the surface reaction Al(N(CH3)2)Cl2(ads) → AlCl2(ads) + N(CH3)2(ads) on CoAl(110), Al/Co-terminated was studied in rev-vdW-DF2, where its TS Al···N distance (bond cleavage) equals 2.32 Å, its transition-state imaginary-mode wavenumber with immobile slab atoms, sign dropped equals 75 cm⁻¹, its net charge on the adsorbate at the saddle point (Bader partitioning) equals -0.15 e and its ZPE difference between transition state and initial state equals -0.05 eV.